| compound | system | method | remark | result |
|---|---|---|---|---|
| ZrHfSe4 | V_{Zr}[0] defect in a sheet, 24-atom cell | HSE03 | doubtful | net spin moment of the cell 2 μB |
| MgCu2-type V2Zr | Vac_{Zr}[0] defect, 24-atom cell, Zr-rich | PBEsol | - | formation energy 3.89 eV |